a free-standing (100) film of 6 cation layers cut from polar orthorhombic (Pca21) ZrO2, polar axis c, 1×2 cell, bare, doped with 1 Ca for Zr and 1 O vacancy per 51 Å² cell, dopants in the second cation layer by one-shot HSE06 on r2SCAN+rVV10 orbitals and geometries (remark: not checked against measurements) → dopant solution energy per Ca atom, rock-salt CaO consumed and monoclinic ZrO$_2$ released 0.451 eV per Ca
free-standing rutile (P42/mnm) TiO$_2$(110) slab with 6 cation layers, 2×1 in-plane supercell, bare slab, 1 Ca replacing Ti plus 1 O vacancy in a 38 Å² cell, dopants in the topmost cation layer by r2SCAN+rVV10 (remark: not checked against measurements) → solution energy (taking up rock-salt CaO and giving off rutile TiO2) 0.093 eV per Ca, ΔE$_{vac}$(doped) − ΔE$_{vac}$(undoped) with ΔE$_{vac}$ taken as dopant-side face minus far face -1.03 eV